First-principles data

Formula & System & Theory & Remark & Result \\
\hline
a shorted capacitor of polar (Pca21) Hf0.5Zr0.5O2 (001) between RuAl(110) electrodes & 8 cation planes thick, ordered alloy, CsCl-type RuAl strained to fit the film, abrupt single-domain model, polarization counted from cubic fluorite, with 1/2 O removed and 1/2 F added for each outermost cation at its top interface, polarized away from the top interface & r²SCAN+rVV10 & the same calculation in HSE06 missed its lab check & electron barrier (interface that the polarization points away from) 1.53 eV; electron barrier (interface that the polarization points toward) 1.69 eV; hole barrier (interface that the polarization points away from) 3.09 eV; hole barrier (interface that the polarization points toward) 2.92 eV \\
short-circuited Pt(001)/BaTiO3(001)/Pt(001) capacitor with a tetragonal P4mm film & 17 cation-containing layers, BaO facing the electrodes, film at -3% equibiaxial strain, face-centred cubic Pt strained into registry with it, atomically abrupt, monodomain & HSE06 band edges on the r²SCAN+rVV10 line-up & this method missed its lab check & electron barrier (interface that the polarization points away from) 0.92 eV; electron barrier (interface that the polarization points toward) 1.22 eV; hole barrier (interface that the polarization points away from) 2.53 eV; hole barrier (interface that the polarization points toward) 2.23 eV \\
wurtzite Al0.67Sc0.33N(0001) thin-film capacitor with its top and bottom W(110) electrodes shorted together & 8 cation planes thick, ordered alloy with zigzag chains of the rarer cation, bcc W strained to fit the film, abrupt single-domain model, with 1 N added for each outermost cation at its top interface, polarized toward the top interface & TASK on r²SCAN+rVV10 geometries & the same calculation in HSE06 missed its lab check & electron barrier (interface that the polarization points away from) 1.36 eV; electron barrier (interface that the polarization points toward) 2.38 eV; hole barrier (interface that the polarization points away from) 2.67 eV; hole barrier (interface that the polarization points toward) 1.65 eV \\
shorted capacitor of polar (Pca21) Hf0.5Zr0.5O2 (001) on Ti-ended TiN(111) and under Au(111) & 8 cation planes thick, ordered alloy, rock-salt TiN and fcc Au strained to fit the film, abrupt single-domain model, polarization counted from cubic fluorite, polarized toward the top interface & r²SCAN+rVV10 & the same calculation in HSE06 missed its lab check; an electrode reconstructed & electron barrier (interface that the polarization points away from) 1.29 eV; electron barrier (interface that the polarization points toward) 3.46 eV; hole barrier (interface that the polarization points away from) 3.42 eV; hole barrier (interface that the polarization points toward) 1.24 eV \\
a shorted capacitor of polar (Pca21) ZrO2 (001) between W(110) electrodes & 8 cation planes thick, bcc W strained to fit the film, abrupt single-domain model, polarization counted from cubic fluorite, with 1/2 O removed and 1/2 F added for each outermost cation at its top interface, polarized toward the top interface & HSE06 band edges on the r²SCAN+rVV10 line-up & this method missed its lab check & electron barrier (interface that the polarization points away from) 1.98 eV; electron barrier (interface that the polarization points toward) 1.95 eV; hole barrier (interface that the polarization points away from) 3.56 eV; hole barrier (interface that the polarization points toward) 3.60 eV \\
(001)-oriented polar orthorhombic Hf0.5Zr0.5O2 (space group Pca2_1) between short-circuited (110)-oriented tungsten electrodes & 8 cation planes thick, ordered alloy, bcc W strained to fit the film, single domain, polarization counted from cubic fluorite, with Ge in place of all the outermost cations at its top interface, polarized toward the top interface & RPBE on r²SCAN+rVV10 geometries & the same calculation in HSE06 missed its lab check; an interface reacted & electron barrier (interface that the polarization points away from) 1.29 eV; electron barrier (interface that the polarization points toward) 1.22 eV; hole barrier (interface that the polarization points away from) 2.85 eV; hole barrier (interface that the polarization points toward) 2.93 eV \\
short-circuited IrO2(100)/Pca2_1-Hf0.5Zr0.5O2(001)/IrO2(100) heterostructure with each electrode terminated by its O plane & 8 cation planes thick, ordered alloy, rutile IrO2 strained to fit the film, abrupt single-domain model, polarization counted from cubic fluorite, with 1 O removed for each outermost cation at its top interface, polarized away from the top interface & PBEsol on r²SCAN+rVV10 geometries & the same calculation in HSE06 missed its lab check; an electrode reconstructed & electron barrier (interface that the polarization points away from) 2.03 eV; electron barrier (interface that the polarization points toward) 1.16 eV; hole barrier (interface that the polarization points away from) 1.98 eV; hole barrier (interface that the polarization points toward) 2.85 eV \\
short-circuited Pt(001)/PbTiO3(001)/Pt(001) capacitor with a tetragonal P4mm film & 17 cation monolayers, TiO2 terminal planes, fcc Pt electrodes at the film's in-plane lattice, atomically sharp monodomain model, top-interface terminating cations all swapped for Al, P↑ (toward the top interface) & HSE06 band edges on the r²SCAN+rVV10 line-up & this method missed its lab check; carriers spilled into the film in r2SCAN+rVV10, so barriers and fields reflect a pinned band edge, not the interface & electron barrier (interface that the polarization points away from) 1.25 eV; electron barrier (interface that the polarization points toward) 0.34 eV; hole barrier (interface that the polarization points away from) 1.66 eV; hole barrier (interface that the polarization points toward) 2.57 eV \\
a shorted capacitor of monoclinic (P21/c) Hf0.5Zr0.5O2 (001) between Ta-ended TaN(111) electrodes & 8 cation planes thick, ordered alloy, clamped to the polar phase's lattice, twofold axis a along the polar phase's long axis, rock-salt TaN strained to fit the film, abrupt single-domain model & TASK on r²SCAN+rVV10 geometries & the same calculation in HSE06 missed its lab check & electron barrier (mean of both interfaces) 0.71 eV; hole barrier (mean of both interfaces) 4.43 eV \\
zero-bias junction of w-Zn0.67Mg0.33O(0001) with Hf-terminated HfN(111) on both sides & 8 cation layers thick, ordered alloy with zigzag minority-cation chains, rock-salt HfN strained to match the film, single domain & LDA on r²SCAN+rVV10 geometries & the same calculation in HSE06 missed its lab check; an interface reacted; carriers spilled into the film in r2SCAN+rVV10, so barriers and fields reflect a pinned band edge, not the interface & electron barrier (interface that the polarization points away from) -0.30 eV; electron barrier (interface that the polarization points toward) -1.00 eV; hole barrier (interface that the polarization points away from) 1.97 eV; hole barrier (interface that the polarization points toward) 2.67 eV \\
wurtzite Al0.67Sc0.33N(0001) thin-film capacitor with its top and bottom Pt(111) electrodes shorted together & film 8 cation layers thick, zigzag-chain ordering of the rarer cation, fcc Pt coherently strained to the film, abrupt monodomain model, full Sc substitution of the outermost cation plane at the top interface, P pointing toward the bottom interface & r²SCAN+rVV10 & the same calculation in HSE06 missed its lab check & electron barrier (interface that the polarization points away from) 2.29 eV; electron barrier (interface that the polarization points toward) 2.11 eV; hole barrier (interface that the polarization points away from) 0.87 eV; hole barrier (interface that the polarization points toward) 1.05 eV \\
a shorted capacitor of polar (Pca21) Hf0.5Zr0.5O2 (001) between Ti-ended TiN(111) electrodes & 8 cation planes thick, ordered alloy, rock-salt TiN strained to fit the film, single domain, polarization counted from cubic fluorite, with Ga in place of all the outermost cations and 1/2 O removed for each outermost cation at its top interface, polarized toward the top interface & r²SCAN+rVV10 & the same calculation in HSE06 missed its lab check; an interface reacted & electron barrier (interface that the polarization points away from) 1.00 eV; electron barrier (interface that the polarization points toward) 1.60 eV; hole barrier (interface that the polarization points away from) 3.61 eV; hole barrier (interface that the polarization points toward) 3.02 eV \\